Calculations on an Al vacancy near the interface of SiO2 on the polar faces of Al0.25Ga0.75N (3.1 Å into the Al0.25Ga0.75N from interface 1, the metal face, (0001), of Al0.25Ga0.75N against SiO2, at a site bonded to 4 N) with hybrid DFT (HSE06) (remark: one site in one model; the defect moves or rebonds away from this site; not converged with the cell's size; an unsure charge correction; this method missed its lab check; includes rebonding) yield an optical (vertical) defect level for charge +4 → +3, referenced to the valence band edge of Al0.25Ga0.75N of 1.24 eV, an E_rel (q: +4 → +3, after the vertical transition) of 0.97 eV, an optical (vertical) defect level for charge +3 → +4, referenced to the valence band edge of Al0.25Ga0.75N of -0.58 eV, an E_rel (q: +3 → +4, after the vertical transition) of 0.85 eV and a configuration-coordinate difference ΔQ between the +4 and +3 charge states of 5.3 amu^½ Å.